pristine W(110), bis(tert-butylimido)bis(dimethylamido)molybdenum adsorbed on a full inhibitor layer of butanethiol (bound by BuSH → C4H9* + S* + ½ H2; 2.7 per nm²), 1.48 nm² cell by r2SCAN+rVV10 (remark: the inhibitors move aside, over an unknown barrier) => minimum molecule–inhibitor H–H distance 2.11 Å, height of the precursor Mo atom above the topmost heavy atom of the undisturbed layer 1.9 Å, net Bader charge on the adsorbed molecule -0.02 e
amorphous In-Zn-O with In:Zn = 1:3, Zn atom (bonded to 5 O; 3.73 Å from the defect) at interstitial H (charge -1; as H on metal; nearest metals Zn at 1.7 Å, Zn at 1.7 Å, Zn at 2.6 Å, Zn at 2.6 Å and Zn at 2.7 Å) by DFT (r2SCAN) (remark: not checked against measurements; a learned potential made the glass; usually not the lowest form at this charge; without the cell's charged background, about 0.2 eV higher per unit of positive charge; with the core hole its sign may differ) => initial-state Zn 1s core-level shift (CLS) from the mean Zn binding energy in the defect-free film -0.13 eV, initial-state Zn 1s core-level binding energy shift relative to the same atom in the defect-free structure 0.02 eV
wet-etch step in which HF in water breaks the Ge-Si bond of the SiGe cluster model GeH(OH)2-SiH3, 3 further explicit waters, etchant at 1 mol/L, associative path by B3LYP-D4/C-PCM (remark: this method missed its lab check; ωB97M-V's barriers for Ge and SiGe are far above those from measured etch rates) => Gibbs free energy increase at 25 °C between the two points that define the ωB97M-V barrier 169.6 kJ/mol
single Hf atom on freestanding graphene with a divacancy reconstructed into three pentagons and three heptagons by rev-vdW-DF2 on r2SCAN+rVV10 geometries (remark: the same calculation in r2SCAN+rVV10 missed its lab check) => maximum binding energy over all sites, relative to the free atom (positive = bound) 3.70 eV, relative energy of the permeation transition state (reference: isolated atom) -0.29 eV, ΔE_min (ref. adatom on pristine sheet) -2.08 eV, energy of the penetration transition state referenced to the adatom on the pristine sheet 1.33 eV